| Crystal | Symmetry | Functional | Remark | Formation enthalpy [eV/atom] |
|---|---|---|---|---|
| Ag2PbSiS4 | C2/m, monoclinic | GGA-PBE | - | -0.19 |
| Ru2Ni6GeSi3 | Pm, monoclinic | AM05 | doubtful: it includes the strain energy of another functional's geometry | -0.53 |
| K3BiNb2O9 | P4mm | GGA-PBE | - | -2.04 |
| Hg2SSe | P3m1, trigonal | PET-MAD-S 1.6 (machine-learned potential) | - | -0.23 |